First-principles data

Nb₃CoAl₃Ge₂ (P6̄2m, hexagonal); r2SCAN+rVV10; DOS within ~0.2 eV of EF: 0.379 states/eV per atom
CdBi₄Sb₄Se (R3m, rhombohedral), on the lattice of CdIn4Sb4Se; r2SCAN; DOS within ~0.2 eV of EF: 0.508 states/eV per atom
ZnSbP (P3m1); r2SCAN+rVV10; DOS within ~0.2 eV of EF: 0.323 states/eV per atom; ⟨vF⟩: 9.174 10⁵ m/s; Voigt–Reuss–Hill shear modulus: 33.64 GPa; Hill-averaged Young's modulus: 87.59 GPa; elastic stiffness constant C11: 129.5 GPa; elastic stiffness constant C12: 37.77 GPa
SrMn₂Sb₂ (P3̄m1, trigonal); LDA (remark: not the ground state); DOS within ~0.2 eV of EF: 0.938 states/eV per atom; spin polarisation of the electronic states near the Fermi level: -11.67 %; largest on-site spin moment: 2.365 μB
FrPtF₆ (R3̄m, rhombohedral), +1% biaxial strain in the (0001) plane; HSE06 (remark: doubtful: the cell isn't fully relaxed); DOS within ~0.2 eV of EF: 0.658 states/eV per atom; E(ε) − E(0): -0.088 meV atom⁻¹; mean in-plane stress σ∥ (positive = tensile): 0.265 GPa
TaRu₃B (Pm3̄m, cubic); MS1; DOS within ~0.2 eV of EF: 0.248 states/eV per atom
iridium oxide (P4₂/mnm, tetragonal), +1% uniaxial strain along [110]; r2SCAN; DOS within ~0.2 eV of EF: 0.485 states/eV per atom; direction-averaged Drude plasma frequency: 3.866 eV; product of resistivity and electron mean free path, averaged over directions: 12.11 10⁻¹⁶ Ω m²; E(ε) − E(0): 1.531 meV atom⁻¹; uniaxial tensile stress (negative in compression): 4.515 GPa
TaSi (P6̄m2, hexagonal); r2SCAN; DOS within ~0.2 eV of EF: 0.380 states/eV per atom; ⟨vF⟩: 6.954 10⁵ m/s; direction-averaged Drude plasma frequency: 5.985 eV; intraband plasma energy for polarisation parallel to the basal plane: 6.144 eV; intraband plasma frequency ωp (E ∥ c): 5.653 eV; product of resistivity and electron mean free path, averaged over directions: 11.29 10⁻¹⁶ Ω m²